* zinc-blende ZnS, (Si_Zn + Vac_Zn) complex, lowest-energy state along the hop path: PBEsol (remark: not checked against measurements) lowest principal value of the force dipole tensor at defect charge q = 0 (positive when it dilates the crystal) -5.7 eV, intermediate eigenvalue of the elastic dipole tensor in charge state 0 (positive for lattice expansion) -5.6 eV, highest principal component of the elastic dipole tensor, P_max (charge state 0, positive for expansion of the host) -4.0 eV
* α-Al2O3 (R-3c), C on O's site next to N on O's site, in its lowest form at each charge: r2SCAN (remark: not checked against measurements) min eig(Pij), elastic dipole tensor, q = -1, EF − E_VBM = 0 (positive for expansion) -3.3 eV, P2 (principal elastic dipole components ordered P1 ≤ P2 ≤ P3, positive = expansive), q = -1, EF = E_VBM 18.5 eV, largest eigenvalue of the defect force-dipole tensor at charge -1, with the Fermi level at the valence band edge (positive when the defect expands the lattice) 22.2 eV
* rutile SnO2 (P42/mnm), In on Sn's site next to Sb on Sn's site, in its lowest form at each charge: r2SCAN (remark: not checked against measurements) lowest principal value of the force dipole tensor at defect charge q = 0 (positive when it dilates the crystal) 1.3 eV, intermediate eigenvalue of the elastic dipole tensor in charge state 0 (positive for lattice expansion) 1.5 eV, highest principal component of the elastic dipole tensor, P_max (charge state 0, positive for expansion of the host) 2.2 eV
* zircon-type HfSiO4, (F_O + Y_Hf) complex, ground-state configuration in each charge state: r2SCAN (remark: not checked against measurements) lowest principal value of the force dipole tensor at defect charge q = 0 (positive when it dilates the crystal) 11.0 eV, intermediate eigenvalue of the elastic dipole tensor in charge state 0 (positive for lattice expansion) 12.3 eV, highest principal component of the elastic dipole tensor, P_max (charge state 0, positive for expansion of the host) 15.7 eV
* α-quartz SiO2 (P3221), C on O's site next to interstitial Cu, in its lowest form at each charge: HSE06 (remark: the supercell may bias an open shell's anisotropy; not checked against measurements) lowest principal value of the force dipole tensor at defect charge q = 0 (positive when it dilates the crystal) 2.6 eV, intermediate eigenvalue of the elastic dipole tensor in charge state 0 (positive for lattice expansion) 3.9 eV, highest principal component of the elastic dipole tensor, P_max (charge state 0, positive for expansion of the host) 9.5 eV
* 4H-SiC (P63mc), B on Si's site next to interstitial C, in its lowest form at each charge: HSE06 (remark: not checked against measurements) min eig(Pij), elastic dipole tensor, q = -1, EF − E_VBM = 0 (positive for expansion) -11.4 eV, P2 (principal elastic dipole components ordered P1 ≤ P2 ≤ P3, positive = expansive), q = -1, EF = E_VBM -1.3 eV, largest eigenvalue of the defect force-dipole tensor at charge -1, with the Fermi level at the valence band edge (positive when the defect expands the lattice) 21.1 eV
* BN (F-43m), Sc on B's site next to a vacancy of B, in the lowest form on its migration path: PBEsol (remark: not checked against measurements) min eig(Pij), elastic dipole tensor, q = -3, EF − E_VBM = 0 (positive for expansion) 18.3 eV, P2 (principal elastic dipole components ordered P1 ≤ P2 ≤ P3, positive = expansive), q = -3, EF = E_VBM 41.5 eV, largest eigenvalue of the defect force-dipole tensor at charge -3, with the Fermi level at the valence band edge (positive when the defect expands the lattice) 50.5 eV
* C (Fd-3m), Ge on C's site next to Mg on C's site, in its lowest form at each charge: HSE06 lowest principal value of the force dipole tensor at defect charge q = 0 (positive when it dilates the crystal) 16.5 eV, intermediate eigenvalue of the elastic dipole tensor in charge state 0 (positive for lattice expansion) 67.8 eV, highest principal component of the elastic dipole tensor, P_max (charge state 0, positive for expansion of the host) 67.8 eV
* beta-Ga2O3, (Li_Ga + Zr_Ga) complex, ground-state configuration in each charge state: HSE06 (remark: the supercell may bias an open shell's anisotropy; not checked against measurements) min eig(Pij), elastic dipole tensor, q = +1, EF − E_VBM = 0 (positive for expansion) 9.6 eV, P2 (principal elastic dipole components ordered P1 ≤ P2 ≤ P3, positive = expansive), q = +1, EF = E_VBM 12.4 eV, largest eigenvalue of the defect force-dipole tensor at charge +1, with the Fermi level at the valence band edge (positive when the defect expands the lattice) 13.6 eV
* m-ZrO2, (C_O + Ti_Zr) complex, ground-state configuration in each charge state: HSE06 (remark: not checked against measurements) min eig(Pij), elastic dipole tensor, q = -2, EF − E_VBM = 0 (positive for expansion) -2.3 eV, P2 (principal elastic dipole components ordered P1 ≤ P2 ≤ P3, positive = expansive), q = -2, EF = E_VBM 0.7 eV, largest eigenvalue of the defect force-dipole tensor at charge -2, with the Fermi level at the valence band edge (positive when the defect expands the lattice) 8.2 eV
* zinc-blende InP (F-43m), Be on In's site next to Se on P's site, in its lowest form at each charge: r2SCAN lowest principal value of the force dipole tensor at defect charge q = 0 (positive when it dilates the crystal) -7.9 eV, intermediate eigenvalue of the elastic dipole tensor in charge state 0 (positive for lattice expansion) -7.9 eV, highest principal component of the elastic dipole tensor, P_max (charge state 0, positive for expansion of the host) -6.4 eV
* gallium nitride GaN, (Sn_Ga + F_i) complex, ground-state configuration in each charge state: HSE06 (remark: not checked against measurements) lowest principal value of the force dipole tensor at defect charge q = 0 (positive when it dilates the crystal) 16.2 eV, intermediate eigenvalue of the elastic dipole tensor in charge state 0 (positive for lattice expansion) 16.9 eV, highest principal component of the elastic dipole tensor, P_max (charge state 0, positive for expansion of the host) 18.6 eV
* cubic Y2O3 (Ia-3), interstitial In, in the lowest form on its migration path: PBEsol (remark: not checked against measurements) min eig(Pij), elastic dipole tensor, q = +3, EF − E_VBM = 0 (positive for expansion) 10.3 eV, P2 (principal elastic dipole components ordered P1 ≤ P2 ≤ P3, positive = expansive), q = +3, EF = E_VBM 10.3 eV, largest eigenvalue of the defect force-dipole tensor at charge +3, with the Fermi level at the valence band edge (positive when the defect expands the lattice) 12.4 eV
* zinc oxide ZnO, (Ag_Zn + In_Zn) complex, ground-state configuration in each charge state: DD-r2SCAN (remark: not checked against measurements) lowest principal value of the force dipole tensor at defect charge q = 0 (positive when it dilates the crystal) 13.0 eV, intermediate eigenvalue of the elastic dipole tensor in charge state 0 (positive for lattice expansion) 14.9 eV, highest principal component of the elastic dipole tensor, P_max (charge state 0, positive for expansion of the host) 15.0 eV